With DFT (r2SCAN), we obtain for the GaTi3C2 MAX phase(10-11) surface a surface energy of 2.30 J/m2.
With DFT (r2SCAN), we obtain for the Ti4SiN3(10-11) surface (P63/mmc) a surface energy of 1.93 J/m2.